| crystal | space group | system | functional | remark | result |
|---|---|---|---|---|---|
| Mg3La4 | Cmmm | neutral La vacancy (14-fold site), 28-atom cell | HSE12s | - | mean density of states in a window of roughly ±0.4 eV centred on E$_F$ 1.094 states/eV per atom |
| BaFe$_2$Si$_2$ | I4/mmm | (101) face, 3.8 Å slab | hybrid DFT (HSE06) | - | calculated electronic band gap 0.00 eV |
| Mg3SiO | Imma | - | DFT (r2SCAN) | - | mean atomic volume 14.6 Å3/atom |
| La$_2$PtGa | P2$_1$/m | (100) face, 17.1 Å slab | OFR2 | doubtful: it includes the strain energy of another functional's geometry | γ$_{surf}$ 0.94 J/m^2 |
| Cu$_4$Ge | P4/nbm | - | DFT (r2SCAN) | - | mean atomic volume 13.4 Å3/atom |
| Sc$_2$PdCu | P4/mmm | - | hybrid DFT (HSE06) | - | mean density of states in a window of roughly ±0.2 eV centred on E$_F$ 0.587 states/eV per atom; average electron speed at the Fermi level 5.884 10⁵ m/s |
| B$_8$N$_3$P$_4$As | Pmm2 | - | DFT (r2SCAN) | - | formation energy per atom -0.26 eV atom⁻¹ |
| La$_3$IrNi$_2$Zn$_3$ | P$\bar{6}$2m | (10$\bar{1}$0) face, 18.5 Å slab | DFT (PBEsol) | - | mean density of states in a window of roughly ±0.2 eV centred on E$_F$ 0.687 states/eV per atom |
| Ti$_{12}$FeCo$_3$ | C2/m | - | optPBE-vdW | - | mean density of states in a window of roughly ±0.4 eV centred on E$_F$ 1.258 states/eV per atom |
| Hf$_2$Pt$_3$S$_7$Se$_3$ | Cm | - | rVV10 | - | lowest Γ-point phonon frequency excluding acoustic modes (imaginary reported as negative) 25.23 cm⁻¹ |
| AgCu$_2$ | I4/mmm | (110) face, 9.6 Å slab | vdW-DF-C09 | - | workfunction 4.45 eV |
| TiSn$_3$NbS$_{10}$ | P3m1 | neutral S monovacancy (site 7 of 10), 45-atom supercell, referenced to the pure elements | DFT (LDA) | doubtful: it includes the strain energy of another functional's geometry | ΔE$_f$ 2.01 eV |